Simulation summary

[r2SCAN+rVV10] bare InAs(110), etch step HBr(g) → Br (on 1 In) + H (on 1 As) (HBr splitting its H-Br bond, starting over In and As), 1.57 nm² cell (remark: not checked against measurements): intrinsic activation energy (relative to the adsorbed reactant) = 0.18 eV, transition state energy with respect to the separated reactants = -0.21 eV, backward reaction barrier = 1.22 eV, effective activation energy E_a,eff (largest uphill climb from any state to a later one) = 0.18 eV
[DD-PBE0 on HSE06 geometries] monoclinic HfO2 (P21/c), interstitial Fe, charge 0, spin 1, about C1 symmetry, nucleus: Hf with 7 O at 2.10 to 2.24 Å and 1 Fe at 2.73 Å, 2.73 Å from the atom with the most spin (remark: hardly checked against measurements for such a metal; the orbital term is left out, and may be large; the isotropic part lacks core polarization): isotropic hyperfine coupling constant of ¹⁷⁷Hf = -2.17 MHz, ¹⁷⁷Hf anisotropic hyperfine parameter b (A∥ = a + 2b) = -2.42 MHz
[r2SCAN+rVV10] amorphous HfSiO4, one H2O molecule, at one cell's lowest site, centred 2.5 Å from the nearest atom of the undisturbed glass, closest contact H to O 1.63 Å, at rest (remark: a learned potential made the glass; for the intact gas, which may also react with the glass): total Bader charge of the molecule = 0.02 e, internuclear distance of the longest bond in the molecule = 0.993 angstrom, largest single-atom displacement of the glass network = 0.28 angstrom, E_strain (glass) = 0.32 eV
[transition-state theory on optB88-vdW//r2SCAN+rVV10] clean Cu(111) surface, tetrakis(ethylmethylamido)hafnium adsorbed on a full inhibitor layer of acetic acid (bound by AcOH → C2H3O2* + ½ H2; 6.7 per nm²), slab cell with a surface area of 1.48 nm² (remark: not checked against measurements; with estimated vibrations): base-10 logarithm of the rate constant for desorption of the intact molecule in s⁻¹ at 150 °C = 12.1
[PBEsol at r2SCAN's lattice] β-Si₃N₄, complex of a Mg substitutional on Si and a C substitutional on Si, charge -2, C1 symmetry, local vibrational mode: the 3rd highest of 3 found about its light atoms, mostly of atoms other than the defect's C, in a phonon gap (remark: its lab check passed, but had no case like this; further local modes may be missing): harmonic vibrational wavenumber = 776 cm⁻¹
[HSE06 hybrid DFT] diamond cubic Si (Fd-3m), Tl on Si's site, charge 0, spin 1/2, about C3v symmetry, nucleus: Si with 4 Si at 2.35 to 2.36 Å, 7.89 Å from the atom with the most spin, mean of 3 alike (remark: probably depends on the cell's size; the isotropic part lacks core polarization): ²⁹Si Fermi contact term = -2.07 MHz, anisotropic part b of the silicon-29 hyperfine interaction (where A∥ = a + 2b) = -1.66 MHz
[rev-vdW-DF2] Al(CH3CH(CH2)CH3)2(CH2CHCH2) adsorbed on Al/Co-terminated CoAl(110) (remark: a bond is so stretched that an adsorbate may be little more than its pieces; the program warned about an electronic state; some starts fell apart, so it may be short-lived): change in zero-point vibrational energy (ZPVE) upon adsorption = -0.08 eV, net Bader charge of the adsorbate = -0.12 e, adsorbate-induced work function change, one adsorbate per 1.6 nm² = -0.49 eV, wavenumber of the stiffest harmonic adsorbate mode = 3048 cm⁻¹
[r2SCAN+rVV10] OSG network (SiCOH) of composition Si₃₀C₁₀O₅₅H₃₀ with a third as many CH3 groups as silicon atoms, reaction Si-CH3 + NH3 → Si-NH2 + CH4 of one molecule with one Si-CH3 bond, before reaction, with the molecule sitting by one 1.83 Å bond taken as typical, where the attacked silicon bonds to 3 O and 1 C and the departing carbon to 3 H and 1 Si, making angles of 110°, 111° and 111° with the bond (remark: the glass is a bond-switching model): Bader atomic charge Q of the attacked silicon centre = 3.15 e, net atomic charge of the leaving C from Bader analysis = -0.81 e, QTAIM charge of the molecule's N atom = -1.19 e, Bader charge on the transferred H atom = 0.39 e
[HSE06 ΔSCF on r2SCAN+rVV10 geometries] a-InGaZnO₄ functionalized with OH at 6.9 groups/nm², Ga atom (in CH4GaO; bonded to C and O, and to 2 O of the surface) of the adsorbed product of the step O-GaMe2* + H2O → O-GaMe(OH)* + CH4 (earlier: GaMe3 binds at O-H and loses Me as CH4), 0.86 nm⁻² coverage (remark: its lab check passed, but had no case like this; one small patch, and a learned potential made the glass; the surface is metastable, as it has a lower form; its calibration, in a metal, may not carry over; the product may have lower forms): binding energy E_b of the gallium 2p3/2 level with respect to the vacuum level of the surface without adsorbates (calibrated to one measured line) = 1122.55 eV
[PBE0-D3(BJ)/SMD//B3LYP-D4] aqueous Si(OH)F₂-H + F⁻ reaction (Si–H scission), microsolvated by 3 extra waters, 1 mol/L etchant, associative route (remark: this method missed its lab check): G(reactant complex) − G(separated reactants) at 25 °C = 11.7 kJ/mol, ΔG of the adduct intermediate with respect to the separate reactants at 25 °C = -9.7 kJ/mol, Gibbs energy of the second transition state relative to the separated reactants (Si-O forms, Si-H breaks and 3 H transfers, 25 °C) = 82.7 kJ/mol, ΔG(separated reactants → product complex) at 25 °C = -88.4 kJ/mol
[ωB97M-V//ωB97X-D3(BJ)] the gas-phase dissociative electron attachment e⁻ + TeMe(SH) → TeMe + SH⁻ (remark: not checked against measurements): thermochemical threshold E_th(0 K) = -0.09 eV
[DD-r2SCAN] HfZrO4 (Pc), Cu on Hf's site, net spin 3 μB at charge +2 and 4 μB at charge +1, in a metastable form at charge +1 (remark: the same atoms are lower as another defect; one charge is never the lowest (negative U); the host also self-traps holes; such barriers missed their lab check, and real ones can be far lower): classical activation energy for hole capture at charge +1, from the CC diagram = 0.00 eV, hole capture barrier from Marcus theory (initial charge state +1) = 0.00 eV
[PBEsol (partly with r2SCAN force constants) + T-matrix and Boltzmann transport] α-Ga2O3 (R-3c), Fe on Ga's site, neutral, 5 unpaired electrons, 1e20 defects/cm³, averaged over directions (remark: the same calculation in r2SCAN missed its lab check; leaves out scattering by the defect's spin or reorientation): lattice thermal conductivity κ_L at 200 K = 26.1 W m-1 K-1, lattice thermal conductivity κ_L at 400 K = 10.8 W m-1 K-1, lattice thermal conductivity κ_L at 600 K = 7.03 W m-1 K-1
[HSE06 on r2SCAN geometries] amorphous mixed oxide of indium, gallium and zinc in the atomic proportions 4:1:1, O atom (bonded to 3 In and 1 Zn; 3.84 Å from the defect) at interstitial H (charge -1; as H on metal; nearest metals In at 1.8 Å, Zn at 2.1 Å, In at 2.6 Å, Zn at 2.8 Å and In at 3.0 Å) (remark: such values missed their lab check; a learned potential made the glass; usually not the lowest form at this charge): oxygen-17 quadrupolar coupling C_Q = -2.12 MHz
[detailed balance with unit sticking on optB88-vdW//rev-vdW-DF2] MoO₂I₂ adsorbed on the Mo(321) surface (remark: the same calculation in rev-vdW-DF2 missed its lab check on binding energies): base-10 logarithm of the desorption rate constant in s⁻¹ at 200 °C = -54.6, base-10 logarithm of the desorption rate constant in s⁻¹ at 300 °C = -41.9, base-10 logarithm of the desorption rate constant in s⁻¹ at 400 °C = -33.0
[r2SCAN meta-GGA] 4H-Ag (P6₃/mmc, no. 194), r2SCAN-relaxed structure: a-axis ρ₀λ figure of merit in the constant-mean-free-path approximation = 8.49 ×10⁻¹⁶ Ω m², (ρ₀λ)_c, constant mean free path = 8.83 ×10⁻¹⁶ Ω m², ρ×λ figure of merit (constant mean free path, from the isotropic average of the conductivity tensor) = 8.60 ×10⁻¹⁶ Ω m²